Simulation summary

Ruddlesden-Popper Sr3Ti2O7 with 2 Al for Ti and 1 O vacancy in 2 formula units, lowest arrangement found, stress-free, space group Cmmm, the ideal Ruddlesden-Popper cell's axes a ≤ b, single domain at 0 K and fixed strain | DFT-LDA (remark: the same calculation in r2SCAN+rVV10 missed its lab check) | average static dielectric constant: 22.1 | static relative permittivity along the a axis: 24.1 | static ε_r along b: 24.1 | static permittivity ε_c: 18.1
α-cristobalite SiO2 (101) with silanol number α_OH = 4.9 nm⁻² (single silanols), Al atom (bonded to 2 C and Cl, and to O of the surface) of intact adsorbed AlMe2Cl, adsorbed at a surface density of 0.61 × 10¹⁴ per cm² | HSE06 ΔSCF on r2SCAN+rVV10 geometries (remark: its lab check passed, but had no case like this; its calibration, in a metal, may not carry over) | E_B(Al 2p3/2) (adsorbate-free surface E_vac = 0, calibrated to one experimental line): 79.20 eV
4H-SiC, F at the C position (F_{C}), 4H polytype, charge -1, on the C site with 4 Si at 1.88 to 1.90 Å, atom: F with 1 Si at 1.63 Å, part of the defect | HSE06 ΔSCF on r2SCAN geometries (remark: such values missed their lab check, which had only other elements) | ΔE_B(F 1s) relative to F_C (q = +1): -1.89 eV
CH2NH2/RuAl(100) (Al-terminated) | RPBE//rev-vdW-DF2 (remark: the same calculation in rev-vdW-DF2 missed its lab check) | ΔE_f (vs. CH4(g), NH3(g), H2(g)): 0.77 eV
Mo(110), with half a layer of O in threefold hollows (2×1), surface Mo atom (bonded to O and 10 Mo, and to F of the adsorbate; 1.1 Å below the adsorbate-free surface's top heavy atom; one of 3 alike) beside intact adsorbed hexafluorobutadiene, coverage 0.89 per nm² | r2SCAN on r2SCAN+rVV10 geometries (remark: a bond of the surface opens) | Mo Bader charge (ground state): 0.54 e | net Bader charge of the core-ionized molybdenum atom, core-hole charge included: 0.10 e | range of initial-state Mo 3d5/2 core-level shifts among like atoms (max − min): 0.11 eV
Au (Fm-3m), Ni on Au's site at the top of the slip by 1/6[11-2] on (111) | RPBE on r2SCAN geometries (remark: not checked against measurements) | segregation energy at the site closest to the fault plane (negative = bound): 0.073 eV | ΔE_seg (most favorable site near the fault, negative = segregation favored): 0.004 eV
polar orthorhombic (Pca2_1) ZrO2, Gd on 3.12% of cation sites, Ga on 3.12% of cation sites, compensating O vacancies on 1.56% of O sites, cell relaxed to zero stress, single Zr30GdGaO63 SQS, all units switched together through Pbcm, oxygen penetrating the cation planes | r2SCAN+rVV10 (remark: this method missed its lab check; real films switch at far lower fields) | E_c (intrinsic, max. path slope, forward): 13.4 MV/cm | intrinsic coercive field for backward switching, from the steepest slope of the energy path: 12.4 MV/cm
polar orthorhombic Hf0.5Zr0.5O2 (space group 29) with a cation-site Ce fraction of 25%, cell and ions relaxed to zero stress, single Hf12Zr12Ce8O64 SQS cell | r2SCAN+rVV10 (remark: not checked against measurements) | theoretical electronic band gap (counting any defect levels): 2.22 eV
Ru(10-10) with one Ru atom 4.6 Å below the surface replaced by Ta | BEEF-vdW on rescaled rev-vdW-DF2 geometries (remark: the same calculation in rev-vdW-DF2 missed its lab check on pure metals) | ΔE_sub (Ta from Ta(s), Ru to Ru(s)): -0.79 eV
the gas-phase dissociation RuI(CO)2 → Ru(CO)2 + I | PBE0-D3(BJ)//ωB97X-D3(BJ) (remark: not checked against measurements) | bond dissociation energy D_0: 2.93 eV
amorphous InGaZnO_x (In/Ga/Zn molar ratio 3/1/1), In atom (bonded to 6 O at 2.10 to 2.51 Å), pristine structure from quench run 2 | LAK on r2SCAN geometries (remark: such values missed their lab check, which had only other elements; a learned potential made the glass) | ¹¹⁵In quadrupolar coupling constant C_Q: -232 MHz
amorphous WO3 with an OH density of 4.1 nm⁻², as a model of native W oxide, (cyclopentadienyl)tris(dimethylamido)hafnium adsorbed, cell footprint 1.46 nm² | r2SCAN+rVV10 (remark: one patch of a glass that a learned potential made) | μ_cell(after adsorption) − μ_cell(before adsorption), positive for the positive end outward: 0.85 e Å | adsorption-energy ZPE correction: 0.13 eV | harmonic-limit adsorption entropy at 250 °C, 1 bar: -262 J/(mol K)
near-interface Si dangling bond (Ge, O and Si back bonds) with extra Cl in HfO2/SiO2/Si0.5Ge0.5(001) (Si0.5Ge0.5 strained to Si), Si0.5Ge0.5 side, 0.6 Å from interface 1, i.e. the upper (001) face of Si0.5Ge0.5 meeting SiO2 | HISS (remark: one site in one model; the site was built around H, so may be tight; a lower structure may be missing; not checked against measurements) | passivation reaction energy relative to Cl2 molecules, with the Fermi level at Si0.5Ge0.5 midgap (negative if exothermic): -2.66 eV | passivation reaction energy (negative if exothermic) from HCl, releasing 1/2 H2 (Fermi level at mid-gap of Si0.5Ge0.5): -1.64 eV
SnF4(s) (I4/mmm), etch reaction SnF4(s) + 2 PMe3(g) → SnF4(PMe3)2(g) | ωB97M-V//r2SCAN+rVV10 (remark: only r2SCAN+rVV10 has a lab check's verdict) | overall ΔE per removed atom: -0.50 eV
F_C in the Ti3AlC(001)/m-HfO2(001)/Ti3AlC(001) stack, 2.1 Å deep in the electrode from interface 1, site with 6 Ti nearest neighbours, areal density 7.5×10¹³ cm⁻² | DFT (r2SCAN) (remark: one site in one model) | length of the shortest bond formed by the F atom, with Ti: 2.05 angstrom | net Bader charge of the F atom: -0.91 e
clean W(110), bis(tert-butylimido)bis(dimethylamido)molybdenum adsorbed, 1.48 nm² surface unit cell, gas-phase pressure of 10 Pa | transition-state theory on optB88-vdW//r2SCAN+rVV10 (remark: not checked against measurements) | log₁₀ of the equilibrium fractional surface coverage of the undissociated molecule at 250 °C, reactions excluded: 0.0
MgO (Fm-3m), S on O's site, charge 0, atom: Mg with 5 O at 1.97 to 2.15 Å and 1 S at 2.28 Å, 2.3 Å from the defect | HSE06 ΔSCF on r2SCAN geometries (remark: such values missed their lab check, which had only other elements; the frozen core may make Mg's shifts 10 to 20% too large) | Mg 2p binding energy shift with respect to the pristine bulk: -0.13 eV
amorphous Si3N4 with 4.3 NH2 and 4.3 NH per nm², reaction N-H* + Hf(NMe2)4 → N-Hf(NMe2)3* + HNMe2 (Hf(NMe2)4 = tetrakis(dimethylamido)hafnium) at a full inhibitor layer of dichlorodimethylsilane (bound by SiMe2Cl2 + H* → SiC2H6Cl* + HCl; 2.6 per nm²), less one molecule per cell,, 1.16 nm² cell, gas at 10 Pa | transition-state theory on r2SCAN+rVV10 (remark: not checked against measurements; its edge-sharing tetrahedra may be unusually reactive; one patch of a glass that a learned potential made; the slab has a lower form; with estimated vibrations) | log10 of the net rate per site in s⁻¹ at 150 °C, for this reaction in the absence of competing ones: -6.6 | log10 of the net rate per site in s⁻¹ at 250 °C, for this reaction in the absence of competing ones: -6.5 | log10 of the net rate per site in s⁻¹ at 350 °C, for this reaction in the absence of competing ones: -6.5
Ga2O3 with an amorphous structure, O atom (bonded to 3 Ga at 1.85 to 2.25 Å), pristine structure from quench run 1 | HSE06 on r2SCAN geometries (remark: such values missed their lab check; a learned potential made the glass) | C_Q (e²qQ/h) of ¹⁷O: 5.23 MHz
the gas-phase dissociation SnH2(py)⁺ → SnH2 + pyridine⁺, py: pyridine | ωB97M-V//ωB97X-D3(BJ) (remark: not checked against measurements) | ΔE of dissociation at 0 K: 3.20 eV
polar orthorhombic (Pca21) Hf0.5Zr0.5O2 with Be on 6.25% of the cation sites and compensating vacancies on 3.12% of the O sites, cell relaxed to zero stress, single Hf15Zr15Be2O62 SQS, all units switched together through Pbcm, oxygen penetrating the cation planes | r2SCAN+rVV10 (remark: not checked against measurements) | ferroelectric switching energy barrier: 181.9 meV per formula unit | energy difference between the reversed and initial states at fixed dopant positions: 51.8 meV per formula unit | switched charge density along c divided by two (P_s): 68.5 μC/cm²
Ta(HBr)(NH2)Br/ε-TaN(10-11) (N-terminated surface) | optB88-vdW//rev-vdW-DF2 (remark: the same calculation in rev-vdW-DF2 missed its lab check) | formation energy relative to Ta(s), HBr(g), NH3(g) and H2(g): -3.90 eV
a-Al2O3 with an OH site density of 7.2 sites/nm², reaction Mo(C6H6)2 → Mo(C6H6)* + C6H6, 1.11 nm² surface unit cell, gas-phase pressure of 10 Pa | transition-state theory on HSE06-D3(BJ)//r2SCAN+rVV10 (remark: r2SCAN+rVV10 missed its lab check on sticking probabilities; a higher saddle may lie on the way; a lower path may exist; a structure isn't fully relaxed; an upper limit; one patch of a glass that a learned potential made; the slab has a lower form) | log10 of the reaction probability per surface collision at 250 °C: -11.4
substrate-free ultrathin HfO2 film (polar orthorhombic Pmn21 parent phase, (010) orientation, 2 cation layers), indices in the a, b, c = 3.4, 5.1, 3.8 Å setting, adsorbate-free | r2SCAN+rVV10 (remark: not checked against measurements) | surface energy γ (mean of both faces): 1.15 J/m² | relative energy ΔE referenced to monoclinic P21/c bulk: 1038.9 meV per cation | ΔE_bulk of the parent phase relative to the m-phase (P21/c): 109.9 meV per cation | absolute difference in E_vac between the top and bottom surfaces: 0.00 eV
a 3-layer stack of MoS2 in AbA CaC AbA stacking, sites lettered from the bottom, anions in capitals, doped by two symmetric gates, carriers at 300 K, atoms held fixed | DFT-LDA (remark: not checked against measurements) | fraction of the doped electrons in layer 1 from the bottom at n = 1×10¹³ cm⁻²: 0.23 | fraction of the doped electrons in layer 2 from the bottom at n = 1×10¹³ cm⁻²: 0.54 | fraction of the doped electrons in layer 3 from the bottom at n = 1×10¹³ cm⁻²: 0.23 | fraction of the doped electrons in layer 1 from the bottom at n = 3×10¹³ cm⁻²: 0.25 | fraction of the doped electrons in layer 2 from the bottom at n = 3×10¹³ cm⁻²: 0.49 | fraction of the doped electrons in layer 3 from the bottom at n = 3×10¹³ cm⁻²: 0.25
amorphous InGaZnO4 (cooled at 270 K/ps), In atom (bonded to 5 O; 3.65 Å from the defect) at an O vacancy (charge 0; the missing O was bonded to 1 In, 1 Ga and 1 Zn; nearest metals Ga at 1.6 Å, In at 2.4 Å, Zn at 2.5 Å, Zn at 2.8 Å and In at 3.0 Å) | HSE06 on r2SCAN geometries (remark: such values missed their lab check, which had only other elements; a learned potential made the glass; it may ionize in a larger cell; the sign means little, as η is near 1) | ¹¹⁵In quadrupolar coupling constant C_Q: -183 MHz
cubic GaSb, Te at the Sb position (Te_{Sb}), [defect] = 1×10²⁰ cm⁻³, q = +1, ignoring scattering from mobile carriers | r2SCAN + T-matrix and Boltzmann transport (remark: this method missed its lab check on dopants that give free carriers; the defect's scattering is probably a little low) | lattice thermal conductivity at 300 K with defect scattering from force-constant changes only: 32.5 W/(m K)
gaseous Sn(NMe2), name: (dimethylamido)tin | ωB97M-V//ωB97X-D3(BJ) | Sn(5p) character of the attached electron's orbital at the anion's equilibrium geometry: 89 % | N(2p) character of the attached electron's orbital at the anion's equilibrium geometry: 7 % | root-mean-square radius of the excess electron's orbital at the optimized anion geometry: 2.3 angstrom
the aqueous equilibrium [Ti(OH)4(H2O)2] + C6H5NO2 ⇌ [Ti(C6H4NO2)(OH)3(H2O)] + 2 H2O, ligand, in any protonation state: picolinate | DLPNO-CCSD(T)/CBS//B3LYP-D4 plus ωB97M-V/SMD solvation with no outer waters (remark: not checked against measurements, and ωB97M-V/SMD's mean absolute error on binding constants is 8.1 log units) | base-10 logarithm of the equilibrium constant at 25 °C: 11.8
HfN (Fm-3m), in tension along [100], other stresses relaxed | DFT (r2SCAN) (remark: past the first instability in r2SCAN) | lowest phonon frequency at 8.8% tensile strain (small-supercell wavevectors, translational modes excluded, negative if imaginary): -1.12 THz
gaseous CFBr⁺, doublet, cation of: bromofluoromethylene | ωB97X-D3(BJ) | Hirshfeld charge on C: 0.33 e | Hirshfeld charge on F: 0.16 e | Hirshfeld charge on Br: 0.51 e | Hirshfeld ρ_s(C): 0.66 | Hirshfeld ρ_s(F): 0.12 | Hirshfeld ρ_s(Br): 0.22
amorphous InGaZnO_x (In/Ga/Zn molar ratio 2/2/1), Ga atom (bonded to 4 O; 3.45 Å from the defect) at interstitial H (charge -1; as H on metal; nearest metals Zn at 1.6 Å, In at 2.0 Å, In at 3.3 Å, Ga at 3.4 Å and In at 3.6 Å) | DFT (r2SCAN) (remark: not checked against measurements; a learned potential made the glass; usually not the lowest form at this charge; includes a lasting rearrangement of the glass; without the cell's charged background, about 0.2 eV higher per unit of positive charge; with the core hole its sign may differ) | initial-state chemical shift of the Ga 1s binding energy from its mean in the defect-free film: 0.02 eV | Ga 1s BE shift (initial state only, same atom, defective minus pristine): -0.06 eV